First-principles data

* F-covered monoclinic HfO2(-111), 18.3 F atoms/nm², ligand transfer F* + AlCl2(CH3) → Cl* + AlFCl(CH3), which hands Cl to a top Hf atom (originally bonded to 5 F and 3 O), surface unit cell of 1.31 nm²: ωB97M-V//r2SCAN+rVV10 (remark: r2SCAN+rVV10 missed its lab check on barriers; a higher saddle may lie on the way; a lower path may exist; other bonds change too; the barrier may be largely the molecule's release from another site; the starting site has a lower form; the surface is metastable, as it has a lower form) activation barrier (from the adsorbed state) 1.47 eV, transition-state energy (relative to the separated reactants) 0.03 eV, reverse barrier (from an intermediate) 0.13 eV